Calculated properties

| formula | case | functional | remark | energetically favored charge state with the Fermi level at the top of the valence band of amorphous ZrO$_{2}$ [e] | stable charge state at the CBM of amorphous ZrO$_{2}$ [e] |
|---|---|---|---|---|---|
| V_O defect in the interface region of a-ZrO$_{2}$ on a-SiO$_{2}$ | 5.6 Å into the amorphous ZrO2 from interface 1, at a site bonded to 3 Zr | TASK | one site in one model; shallow levels aren't counted; a lower structure may be missing | 2 | 0.00 |
| V_O defect in the interface region of a-ZrO$_{2}$ on a-Al$_{2}$O$_{3}$ | 3.1 Å into the amorphous Al2O3 from interface 2, at a site bonded to 3 Al | DFT-r2SCAN | one site in one model; shallow levels aren't counted; the defect moves or rebonds away from this site; a lower structure may be missing | 2 | 0.00 |